With r²SCAN+rVV10, we obtain for Rh replacing B in hexagonal boron nitride a r_min(Rh–N), charge state q = +2 of 1.87 Å, an off-center displacement of Rh (charge state +2) of 1.15 Å, a r_min(Rh–N), charge state q = +1 of 1.89 Å, an off-center displacement of Rh (charge state +1) of 1.18 Å, a r_min(Rh–N), charge state q = 0 of 1.95 Å and an off-center displacement of Rh (charge state 0) of 1.28 Å.

Calculations on Rh replacing Ga in wurtzite gallium nitride [P6_3mc, no. 186] with DFT (r2SCAN) yield a r_min(Rh–N), charge state q = -1 of 2.12 Å and an off-center displacement of Rh (charge state -1) of 0.06 Å.